α-diarsenic tritelluride | r2SCAN+rVV10 and r2SCAN | directionally averaged high-frequency permittivity 29.61
monazite-type strontium selenate | r2SCAN | closest Se–O contact distance 1.64 angstrom | closest Sr–O contact distance 2.57 angstrom